Task: estimate the rVV10 result for the (100) surface of RuCo4Ni2 (I4mm) (6.3 Å film) (remark: doubtful: the cells may differ in a second way, such as a distortion that only some of them made, so their differences needn't come from the stated change).
Answer: vacuum work function 4.79 eV

Task: estimate the HSE06 result for SrScHfPt$_{2}$ (I-4m2) (remark: doubtful: it includes the strain energy of another functional's geometry).
Answer: enthalpy of formation -0.98 eV per atom

Q: What does r2SCAN give for ordered Sn$_{0.125}$Ge$_{0.875}$ (R3)?
A: The cell parameter a is 10.13 Å and the c lattice constant is 6.045 Å.

Q: What does PBEsol give for a (101)-oriented CaLa$_{2}$Cu$_{2}$O$_{6}$ surface (I4/mmm) (3.7 Å film)?
A: The electronic density of states near the Fermi level (within about 0.2 eV) is 0.488 states/eV per atom.

Task: estimate the r2SCAN-L result for the Si$_{Ga}$ defect in Zr$_{3}$Ru$_{4}$Ga (R-3m) (1 in 4).
Answer: electronic density of states near the Fermi level (within about 0.4 eV) 0.365 states/eV per atom

Task: estimate the r2SCAN result for the I$_{Br}$ defect (site 2 of 3) in a sheet of AuAlClBr$_{3}$ (1 in 18).
Answer: cell parameter a 6.405 Å, lattice constant b 6.993 Å, thickness excluding van der Waals radii 3.801 Å, ⟨d⟩ from the doped site to its 2 NNs 2.598 Å and change in the in-plane area per atom 0.444 %

Q: What does HISS give for the Au$_{Pd}$ defect (site 3 of 3) in Pd$_{5}$In$_{6}$ (C2/m) (1 in 15)?
A: The electronic density of states near the Fermi level (within about 0.4 eV) is 0.248 states/eV per atom.

Task: estimate the PBEsol result for a (010)-oriented InGa$_{3}$N$_{2}$Sb$_{2}$ surface (Cm) (7.6 Å film).
Answer: electron affinity 4.10 eV

Q: What does PBEsol give for the neutral O$_{i}$ defect in PtPbAsO$_{6}$ (P312) (27-atom cell, from the pure elements)?
A: The defect formation enthalpy ΔH$_{f}$ is 1.49 eV.

Q: What does optB86b-vdW give for a (110)-oriented AuSn$_{4}$ surface (I4$_{1}$/a) (6.6 Å film)?
A: The vacuum work function is 4.35 eV.

Q: What does PBEsol give for Na$_{2}$PdCl$_{6}$ (R-3)?
A: The directionally averaged hole effective mass (harmonic mean) is 4.282 m_0.

Task: estimate the GAM result for the Sn$_{Al}$ defect in ScTiCu$_{4}$GaAl (P4/mmm) (1 in 4) (remark: doubtful: it includes the strain energy of another functional's geometry).
Answer: substitution energy 0.29 eV

Task: estimate the r2SCAN result for a (0001)-oriented Y$_{4}$Ru$_{2}$Ag surface (R-3m) (7.7 Å film).
Answer: E$_{surf}$ 1.03 J/m²

Task: estimate the optB88-vdW result for ZrRhNiIn (F-43m).
Answer: electronic density of states near the Fermi level (within about 0.4 eV) 0.795 states/eV per atom

Task: estimate the r2SCAN result for the Ga$_{Al}$ defect in InAlAsSb (R3m) (1 in 7).
Answer: substitution energy 0.15 eV

Task: estimate the HISS result for a (110)-oriented ZrAg$_{5}$ surface (C2/m) (11.0 Å film).
Answer: theoretical band gap 0.00 eV

Q: What does mBEEF give for Ta$_{2}$Cr$_{3}$Mn (Cmmm) (remark: doubtful: it includes the strain energy of another functional's geometry)?
A: The mixing energy relative to Cr$_{5}$Mn and Ta$_{5}$Mn in the Cmmm structure is 38.43 meV/atom.

Q: What does PBEsol give for Y5PtTe4 (I4/mmm)?
A: The enthalpy of formation is -1.32 eV per atom.

Task: estimate the vdW-DF3-opt1 result for a (11-20)-oriented CaScCu$_{2}$Ge$_{2}$ surface (P-3m1) (8.4 Å film).
Answer: theoretical band gap 0.00 eV

Task: estimate the PBEsol result for a (110)-oriented CsCl-type UAs surface (14.6 Å film).
Answer: average nearest-neighbor distance 2.946 Å, slab thickness between the outermost nuclei 12.42 Å and minimum atomic pair distance r$_{min}$ 2.871 Å

Task: estimate the PBEsol+D3 result for the S$_{N}$ defect (site 3 of 3) in B$_{3}$N$_{2}$P (C222) (1 in 8) (remark: doubtful: it includes the strain energy of another functional's geometry).
Answer: substitution energy 3.94 eV

Task: estimate the LAK result for BaWO$_{3}$ (Pm-3m).
Answer: electronic density of states near the Fermi level (within about 0.4 eV) 0.384 states/eV per atom

Q: What does r2SCAN+D3(BJ) give for the neutral V$_{Cd}$ defect in hexagonal CsCdBr$_{3}$ (30-atom cell, from the pure elements) (remark: doubtful: it includes the strain energy of another functional's geometry)?
A: The defect formation enthalpy ΔH$_{f}$ is 4.95 eV.

Task: estimate the evGW@r2SCAN result for the Pb$_{Zn}$ defect in ilmenite-type ZnGeO$_{3}$ (R-3) (1 in 8).
Answer: theoretical largest energy gap near the Fermi level 3.893 eV and theoretical HOMO-LUMO gap 3.893 eV